Computed values

crystal & space group & functional & result \\
\hline
zirconium disilicide (ZrSi$_{2}$) & No. 63 & r²SCAN & incompressibility 130 GPa \\
Sr$_{2}$CuTaO$_{6}$ & No. 12 & HSE & maximum local magnetic moment 1.10 μ_B; magnetic polarization J 0.00 T \\